First-principles data

[BEEF-vdW on rev-vdW-DF2 geometries] bare (111)-oriented aluminum surface, ordered monolayer of the thiol C7H8S (R-SH → RS* + ½ H2, R = benzyl), 4.15 molecules/nm², 2 per cell (remark: not checked against measurements): work function of the bare surface = 4.27 eV